Task: estimate the r2SCAN result for Pd on W's site in amorphous W4N (mean over sites) (remark: not checked against measurements; a learned potential made the glass; only 2 sites gave a value; sites were chosen for an easy hop of the host's atom).
Answer: binding energy to a neighbouring W vacancy (positive if they attract) 0.15 eV and activation energy of the vacancy hop relative to W's own (barrier difference less binding) -0.45 eV